First-principles data

PET-OMat-S (machine-learned potential) gives ScMn<sub>6</sub>Ge<sub>6</sub> (space group P6/mmm) (+1% uniaxial strain along [1-100]) an energy relative to the unstrained cell of 1.012 meV/atom and a uniaxial stress, positive in tension of 2.303 GPa. PBE+D3(BJ) gives A-lanthanum(III) oxide (-2% uniaxial strain along [0001]) an energy relative to the unstrained cell of 1.864 meV/atom and a uniaxial stress, positive in tension of -1.883 GPa. GFN1-xTB (tight binding) gives hcp copper (space group P6<sub>3</sub>/mmc) (+1% biaxial strain in the (0001) plane) an energy relative to the unstrained cell of 0.995 meV/atom and a mean in-plane stress, positive in tension of 1.019 GPa. Stillinger-Weber (force field) predicts that Zn8S5Se3 (space group P3m1) (+1% uniaxial strain along [1-100]) has an energy relative to the unstrained cell of 0.543 meV/atom and a uniaxial stress, positive in tension of 0.850 GPa. rigid-ion Morse (force field) predicts that Sr2ZrSnO6 (space group I4/m) (+0.75% biaxial strain in the (001) plane) has an energy relative to the unstrained cell of 1.405 meV/atom and a mean in-plane stress, positive in tension of 2.163 GPa. PET-OMat-S (machine-learned potential) gives T′-La2CuO4 (space group I4/mmm) (+3.6% uniaxial strain along [110], other dimensions held) an energy relative to the unstrained cell of 14.99 meV/atom and a uniaxial stress, positive in tension of 8.982 GPa. PET-MAD-S 1.6 (machine-learned potential) gives OsRuAs<sub>4</sub> (space group P2/m) (+0.75% uniaxial strain along [001]) an energy relative to the unstrained cell of 1.039 meV/atom and a uniaxial stress, positive in tension of 2.550 GPa. MACE-MPA-0 (machine-learned potential) predicts that Co<sub>2</sub>NiCu (space group Imm2) (+1.2% shear strain between [100] and [010]) has an energy relative to the unstrained cell of 0.321 meV/atom and a shear stress of 0.766 GPa.